PET-MAD-S 1.6 (machine-learned potential) predicts that Si<sub>3</sub>As<sub>4</sub> (P-43m, #215) has an atomic volume of 21.9 Å³ per atom.